KNaO [#12]
functional: a learned potential, which relaxed it where DFT didn't
average atomic volume at the MLIP-relaxed geometry: 17.79 Å³/atom
E_form (relaxed and evaluated with an ML potential): -1.258 eV/atom
ML-predicted energy above hull at the ML-relaxed geometry: 53 meV/atom

Lu2SeO6 [I-42m]
functional: a learned potential, which relaxed it where DFT didn't
average atomic volume at the MLIP-relaxed geometry: 12.66 Å³/atom
E_form (relaxed and evaluated with an ML potential): -2.594 eV/atom
ML-predicted energy above hull at the ML-relaxed geometry: 55 meV/atom

Cs2KTlI6 [#225]
functional: a learned potential, which relaxed it where DFT didn't
average atomic volume at the MLIP-relaxed geometry: 46.64 Å³/atom
E_form (relaxed and evaluated with an ML potential): -1.112 eV/atom
ML-predicted energy above hull at the ML-relaxed geometry: 98 meV/atom

LiEuF3 [#221]
functional: the learned potential PET-OMATPES, at its own relaxed structure and not DFT's
average atomic volume at the MLIP-relaxed geometry: 11.02 Å³/atom
E_form (relaxed and evaluated with an ML potential): -3.719 eV/atom
ML-predicted energy above hull at the ML-relaxed geometry: 31 meV/atom

Pa4Pb3 [I-43d]
functional: the learned potential PET-MAD, at its own relaxed structure and not DFT's
average atomic volume at the MLIP-relaxed geometry: 28.65 Å³/atom
E_form (relaxed and evaluated with an ML potential): -0.106 eV/atom
ML-predicted energy above hull at the ML-relaxed geometry: 136 meV/atom

RbMgZrF7 [#11]
functional: the learned potential PET-MAD, at its own relaxed structure and not DFT's
average atomic volume at the MLIP-relaxed geometry: 13.56 Å³/atom
E_form (relaxed and evaluated with an ML potential): -3.803 eV/atom
ML-predicted energy above hull at the ML-relaxed geometry: 52 meV/atom

KLaVO4 [#129]
functional: a learned potential, which relaxed it where DFT didn't
average atomic volume at the MLIP-relaxed geometry: 13.68 Å³/atom
E_form (relaxed and evaluated with an ML potential): -2.966 eV/atom
ML-predicted energy above hull at the ML-relaxed geometry: 13 meV/atom

NbSiP [#62]
functional: the learned potential PET-MAD, at its own relaxed structure and not DFT's
average atomic volume at the MLIP-relaxed geometry: 15.10 Å³/atom
E_form (relaxed and evaluated with an ML potential): -0.693 eV/atom
ML-predicted energy above hull at the ML-relaxed geometry: 49 meV/atom